DFT results

Task: estimate the DFT-HSE06 result for Mg₂BeCd₃S₆ (P3m1, no. 156).
Answer: calculated minimum direct band gap 2.634 eV and orientationally averaged effective hole mass (harmonic average) 0.578 m_0

Q: What does DFT (LDA) give for Ta₂WGe₂ (P4/mbm, no. 127) ((001) biaxial strain, ε = +3%)?
A: The density of states N(E) averaged over approximately EF ± 0.2 eV is 0.592 states/eV per atom, the energy relative to the unstrained structure is 26.52 meV/atom and the mean biaxial stress (tension positive) is 8.341 GPa.